First-principles data

1. CuAl2 in I4/mcm, silver substitutional on aluminum, rich limits set by the pure elements or spontaneous vacancies, ignoring other compounds: optB86b-vdW on r²SCAN geometries (remark: not checked against measurements) E_sol(Ag), Cu-rich, μ_Ag = E_bulk(Ag) 0.35 eV, E_sol(Ag), Al-rich, μ_Ag = E_bulk(Ag) 0.59 eV
2. amorphous HfO2 with 6.7×10¹⁴ OH/cm², reaction O-H* + Hf(OtBu)4 → O-Hf(OtBu)3* + tBuOH (Hf(OtBu)4 = tetrakis(tert-butoxo)hafnium) at a full inhibitor layer of butanethiol (bound by BuSH + OH* → C4H9S* + H2O; 3.3 per nm²), 1.19 nm² cell, gas at 10 Pa: transition-state theory on HSE06-D3(BJ)//r²SCAN+rVV10 (remark: not checked against measurements; a surface atom is drawn up, over an unknown barrier; an unconfirmed saddle; one patch of a glass that a learned potential made; with estimated vibrations) log10 of the reverse rate constant in s⁻¹ at 250 °C 10.0, base-10 logarithm of the reactive sticking coefficient, 250 °C -16.6